First-principles data

formula, symmetry, functional, distance to the next valence band [eV]
C10H6BrNO2, P-1, r2SCAN+rVV10, 0.23
monoclinic C₄H₄N₆O₂, "P2₁/c, no. 14", r2SCAN+rVV10, 0.00
monoclinic samarium hydroxysulfate, "P2₁/c, no. 14", r²SCAN, 0.00
trigonal O8 Sr1 Ti1 V2, "P3̄m1, no. 164", r²SCAN, 0.20
monoclinic lithium yttrium double tungstate, "P2/c, no. 13", r²SCAN, 0.00
tetragonal Rb1 Se4 Tl2 V1, "I4̄2m, no. 121", r2SCAN+rVV10, 0.19
CsLiSO4, Pnma, r²SCAN, 0.00
Y2SnS4, C2/m, r2SCAN+rVV10, 1.34